Computed values

Formula  Space group  Case  Theory  Remark  Result  measured
MnRh3As4  Pm, #6  -  r²SCAN  -  longitudinal speed of sound in a polycrystal 4.714 km/s; transverse speed of sound in a polycrystal 2.554 km/s; elastic Debye temperature 338.2 K  -
SnPb7S6Se2  C2/m, #12  -1.5% biaxial strain in the (100) plane  CAM-B3LYP  -  calculated band gap 2.84 eV  -
RuScC2  P4/nmm, #129  on the lattice of ScFeC2  PET-OMat-S (machine-learned potential)  -  bulk modulus 363 GPa  -
AlIr6Zr  P4/mmm, #123  -  M06-SX  -  calculated band gap 0.00 eV  -
SiO2  P6_322, #182  -2.4% uniaxial strain along [11-20]  r²SCAN  -  mean electron mass 0.56 m_e  SiO2 (amorphous): electron mass 0.5 m_e (film, tunnelling effective mass, thermally grown thin oxide, Fowler-Nordheim tunnelling)
BiRb2CsO4  I-42m, #121  -  GGA-PBEsol  -  energy of formation -1.25 eV/atom  -
Y2Cd3O6  R3m, #160  -  GW (G0W0@HSE06)  -  calculated smallest direct gap 2.560 eV  -
AgIn2F7  R-3m  -2.25% uniaxial strain along [0001]  PET-OMAD-S (machine-learned potential)  -  energy relative to the unstrained cell 2.470 meV/atom; uniaxial stress, positive in tension -2.651 GPa  -
Ga2Cu2Eu  P4/nmm, #129  -  HSE12  -  volume 19.0 Å³/atom  -
AlLiS2  I-42d, #122  -  DFT-LDA  doubtful: it includes the strain energy of another functional's geometry  energy of formation -1.38 eV/atom  -
Ag2HgSnS2Te2  C2  -  HSE  -  calculated smallest direct gap 0.586 eV  -
CO2  R-3m, #166  -  r²SCAN+D3(BJ)  -  median energy of the optical transitions 9.986 eV  -